DD-r2SCAN predicts that substitutional selenium on the oxygen site (SeO) in monoclinic hafnia (on the O site with 3 Hf neighbours at a mean 2.08 Å, net spin 0 μB at charge 0 and 1 μB at charge -1) (remark: the host also self-traps holes; such values missed their lab check) has a vertical luminescence energy for valence-band hole capture, initial defect charge -1 of 5.02 eV.